a-SiO₂ surface at a coverage of 4.1 F nm⁻², etch step (*O)2SiF2 + H2O(g) → (*O)SiF2(OH) + *OH (H2O breaking the Si-O back bond; once the site has reacted with 1 HF), cleavage of the 1.60 Å bond of the Si initially coordinated by F at 1.56 and 1.57 Å and O at 1.60 and 1.60 Å, cell area 1.45 nm² by rev-vdW-DF2//r2SCAN+rVV10 (remark: not checked against measurements; one patch of a glass that a learned potential made; one site of one small amorphous model; the surface is metastable, as it has a lower form) => adsorption energy of the pre-reaction complex (negative if exothermic) -0.40 eV, product energy relative to the separated reactants -0.39 eV, E(product) − E(separated reactants) at the best site found -0.42 eV